DFT results

Calculations on a Zn atom (bonded to 4 O at 1.97 to 2.07 Å) in amorphous indium zinc oxide with an atomic In:Zn ratio of 1:2 (defect-free, quenched sample 3) with HSE06 on r2SCAN geometries (remark: such values missed their lab check; a learned potential made the glass) yield a QCC C_Q for Zn-67 of 20.2 MHz.

Calculations on a Zn atom (bonded to 4 O; 3.26 Å from the defect) at interstitial H (charge +1; as a hydroxyl; nearest metals Zn at 2.4 Å, Zn at 2.6 Å, Zn at 2.6 Å, Zn at 2.8 Å and Zn at 2.9 Å) in amorphous indium zinc oxide with an atomic In:Zn ratio of 1:5 with HSE06 on r2SCAN geometries (remark: such values missed their lab check; a learned potential made the glass; includes a lasting rearrangement of the glass) yield a QCC C_Q for Zn-67 of 24.5 MHz.